When CdBeSSe (P3m1) is calculated with r2SCAN+rVV10, the average electron effective mass is 0.24 m_e.
When MgIrZn₂ (P4/mmm) is calculated with HSE06, the lowest zone-center optical phonon frequency (negative if imaginary) is 121.7 cm⁻¹.
When LaPd₂Ga (R-3m) is calculated with rSCAN, the DOS within ~0.2 eV of E_F is 0.520 states/eV per atom and the average electron speed at the Fermi level is 5.682 10⁵ m/s.
When Nb₄GaSi (I422) is calculated with HSE06, the lowest zone-center optical phonon frequency (negative if imaginary) is 131.5 cm⁻¹.
We ran r2SCAN on Zr4CdGa (I422) (+1% uniaxial strain along [110]) and found that its lowest zone-center optical phonon frequency (negative if imaginary) is 92.54 cm⁻¹.
We ran LDA on Pb5Sb2OTe (P4/mmm) and found that its mean atomic volume is 28.7 Å³/atom.
We ran PBEsol on K₂Na₃H₅ (C2/m) and found that its bulk modulus is 19 GPa.
We ran r2SCAN on Zr₃ScV₄Ge₄ (I4mm) and found that its mean atomic volume is 16.9 Å³/atom.